r²SCAN gives Co3Mn5 in P4/mmm a magnetization M of 0.5 μB/atom.
r²SCAN gives Sc2Ba3O5Te in P4/mmm a magnetization M of 0.0 μB/atom.
r²SCAN gives Tl2MoCl6 in I4/mmm a magnetization M of 0.0 μB/atom.
r²SCAN gives Ti5ScN6 in C2/m a magnetization M of 0.0 μB/atom.
r²SCAN gives Pt4Zn3CaO12 in Im-3 a magnetization M of 0.0 μB/atom.
r²SCAN gives Sm2Co3Ga9 in Cmcm (remark: 4f moments left out) a magnetization M of 0.0 μB/atom.
r²SCAN gives MoWV3 in C2/m a magnetization M of 0.0 μB/atom.
r²SCAN predicts that Li2B2Se5 in C2/c has a magnetization M of 0.0 μB/atom.
GGA-PBEsol predicts that C15 Ni2Hf in Fd-3m has a magnetization M of 0.0 μB/atom.
r²SCAN predicts that ZnCu6Si in Fm-3m has a magnetization M of 0.0 μB/atom.
r²SCAN gives AlCsS2 in I4/mcm a magnetization M of 0.0 μB/atom.
r²SCAN+rVV10 gives SiAs4Se8 in P-4 a magnetization M of 0.0 μB/atom.
r²SCAN predicts that wurtzite-derived TiZnN2 has a magnetization M of 0.0 μB/atom.
r²SCAN+rVV10 predicts that Sb2Se5 in Fdd2 has a magnetization M of 0.0 μB/atom.
r²SCAN gives α-GeTe in R3m a magnetization M of 0.0 μB/atom.
GGA-PBEsol gives Re6Cr7 in R-3m a magnetization M of 0.0 μB/atom.
HSE06 gives FeSbO4 in Cmmm a magnetization M of 0.0 μB/atom.
r²SCAN+rVV10 gives Rh2BaGe4S6 in Pbca a magnetization M of 0.0 μB/atom.
r²SCAN+rVV10 predicts that TeBr in C2/m has a magnetization M of 0.0 μB/atom.
r²SCAN gives Ni3Ca5 in C2/m a magnetization M of 0.0 μB/atom.
r²SCAN predicts that CrAg6F12 in R-3 (remark: the magnetic order is undecided) has a magnetization M of 0.0 μB/atom.
r²SCAN predicts that Mn4ZrCaSi4 in P4/mmm has a magnetization M of 0.0 μB/atom.
r²SCAN gives Ni2CoTa in Amm2 a magnetization M of 0.0 μB/atom.
r²SCAN+U gives Fe6Ti4O15 in P-1 (remark: the magnetic order is undecided) a magnetization M of 0.6 μB/atom.
r²SCAN+rVV10 gives dehydroxylated pyrophyllite (Al2Si4O11) in P-1 a magnetization M of 0.0 μB/atom.
r²SCAN+rVV10 gives K4SrC3N6 in Im-3m a magnetization M of 0.0 μB/atom.
r²SCAN+U predicts that Cu3Mo2O10H2 in P-1 (remark: the magnetic order is undecided) has a magnetization M of 0.2 μB/atom.
r²SCAN+rVV10 predicts that ZnK4As2 in R-3m has a magnetization M of 0.0 μB/atom.
r²SCAN gives bixbyite-type Yb2S3 (remark: the magnetic order is undecided) a magnetization M of 0.2 μB/atom.
r²SCANh gives BaO3 in Aea2 a magnetization M of 0.0 μB/atom.
r²SCAN predicts that Fe6ScGe4 in R-3m has a magnetization M of 0.0 μB/atom.
r²SCAN gives Zr2Zn2Al in P4/mbm a magnetization M of 0.0 μB/atom.